Q: What does DFT-PBEsol give for Rb5AuO2Se (space group P4/mmm)?
A: The elastic modulus C<sub>33</sub> is 62.46 GPa, the elastic modulus C<sub>44</sub> is 6.36 GPa, the Poisson's ratio (Voigt–Reuss–Hill average) is 0.309, the longitudinal wave speed c<sub>L</sub> in a polycrystal is 2.968 km s⁻¹, the aggregate shear-wave velocity V<sub>S</sub> is 1.560 km s⁻¹ and the Debye temperature (elastic) is 164.1 K.

Q: What does DFT-PBEsol give for LaCoAs (space group I41md)?
A: The elastic modulus C<sub>33</sub> is 180.5 GPa, the elastic modulus C<sub>44</sub> is 36.09 GPa, the Poisson's ratio (Voigt–Reuss–Hill average) is 0.339, the longitudinal wave speed c<sub>L</sub> in a polycrystal is 4.660 km s⁻¹, the aggregate shear-wave velocity V<sub>S</sub> is 2.299 km s⁻¹ and the Debye temperature (elastic) is 284.9 K.